Task: estimate the PBEsol result for orthorhombic PtSi (Pnma).
Answer: D(E) averaged from about 0.4 eV below to about 0.4 eV above E$_{F}$ 0.237 states/eV per atom

Task: estimate the PBEsol result for CsHSe (R3m).
Answer: lowest q = 0 optical phonon frequency ν$_{opt}$ (minus sign if imaginary) 57.10 cm-1

Q: What does PBEsol give for a neutral Li interstitial (Li$_{\mathrm{i}}$) in IrLa$_{2}$NaO$_{6}$ (P2$_{1}$/c) (pure-element reservoirs, 40-atom supercell)?
A: The energy of formation is -1.33 eV.

Q: What does r2SCAN give for a (010)-oriented surface of AuCaSr$_{2}$ (Pnma) (d$_{slab}$ = 10.3 Å)?
A: The mean nearest-neighbor separation is 3.106 Å, the film thickness measured between the outermost atomic centers is 8.772 Å and the smallest interatomic separation is 3.027 Å.

Task: estimate the MACE-MPA-0 (machine-learned potential) result for FePt$_{5}$Zn$_{4}$ (P4/mmm).
Answer: Voigt–Reuss–Hill shear modulus 70.15 GPa, isotropic Young's modulus in the Voigt–Reuss–Hill (VRH) scheme 186.5 GPa, elastic stiffness coefficient c$_{11}$ 295.0 GPa, elastic stiffness coefficient c$_{12}$ 104.3 GPa, elastic stiffness coefficient c$_{13}$ 150.1 GPa and elastic stiffness coefficient c$_{33}$ 239.9 GPa

Task: estimate the SevenNet-l3i5 (machine-learned potential) result for a (100)-oriented surface of As$_{2}$LaZn (P4/nmm) (d$_{slab}$ = 6.1 Å).
Answer: specific surface energy 0.63 J m⁻²

Q: What does r2SCAN+rVV10 give for a (001)-oriented surface of Cu$_{4}$Ni$_{4}$Pd (I4/mmm) (d$_{slab}$ = 7.1 Å) (remark: doubtful)?
A: The spin polarization near the Fermi level is -62.10 %.

Q: What does PBEsol+SOC give for a (0001)-oriented film of CoRu$_{4}$ (thickness ≈ 11 Å, indexed as {111} in the underlying cubic cell, Ir substituted for the outermost Ru)?
A: The D(E) averaged from about 0.2 eV below to about 0.2 eV above E$_{F}$ is 1.359 states/eV per atom, the largest local spin magnetic moment μ$_{spin}$ is 1.026 Bohr magnetons and the maximum absolute local orbital moment is 0.053 Bohr magnetons.

Q: What does PBEsol give for Cd2Hg2ZnS5 (Cm)?
A: The bulk modulus is 64 GPa.

Task: estimate the r2SCAN result for MgPt$_{3}$ (Pm$\bar{3}$m).
Answer: unit-cell parameter a 3.928 Å, crystal density 16.70 g/cm^3, mean nearest-neighbor separation 2.778 Å and Mg–neighbour distance averaged over the 12 closest atoms 2.778 Å
As measured, MgPt3 (Pm-3m) has a = 3.906 Å (Cu3Au type).

Task: estimate the PBEsol result for MnFe3Si8 (P4/mmm).
Answer: D(E) averaged from about 0.4 eV below to about 0.4 eV above E$_{F}$ 0.462 states/eV per atom, spin polarization near the Fermi level -6.28 % and largest local spin magnetic moment μ$_{spin}$ 0.264 Bohr magnetons

Task: estimate the AM05 result for BaGa2Se4 (Cccm).
Answer: calculated VBM–CBM gap 2.11 eV

Task: estimate the r2SCAN result for In at the Pb position (InPb) (site 4 of 4) in Pb$_{7}$STe$_{6}$ (P$\bar{1}$) (1 of 14 replaced).
Answer: unit-cell parameter a 4.563 Å, b 7.883 Å, unit-cell parameter c 13.63 Å, average distance from the dopant site to its 6 nearest neighbors 3.088 Å and lattice volume change on a per-atom basis -0.694 %

Q: What does r2SCAN+rVV10 give for Pb at the In position (PbIn) in InLa$_{3}$O$_{6}$ (Cmc2$_{1}$) (1 of 4 replaced)?
A: The net spin magnetic moment per cell is 1 Bohr magnetons and the largest local spin magnetic moment μ$_{spin}$ is 0.277 Bohr magnetons.

Task: estimate the r2SCAN result for HgKSnTe$_{4}$Tl (I222).
Answer: formation enthalpy -0.50 eV per atom

Task: estimate the PET-MAD-S 1.6 (machine-learned potential) result for a neutral Mg-on-Ru antisite in Mg3Y4Ru2 (P2/m) (36-atom cell, from the pure elements).
Answer: energy of formation 0.95 eV